Calculated properties

We ran r2SCAN meta-GGA on calcium ferrite-type strontium indium oxide ((010)-plane biaxial strain: -1%) and found that its d_max from In to its first coordination shell is 2.249 Å and its ε_⊥ (normal to the (010) plane) is 0.663 %.